Simulation summary

Task: estimate the r2SCAN result for inverse Heusler Fe2CoGa.
Answer: theoretical density 8.502 g cm⁻³, mean nearest-neighbour distance 2.480 Å, unit-cell parameter a 5.726 Å and average Fe-site bond length (8 nearest neighbors) 2.480 Å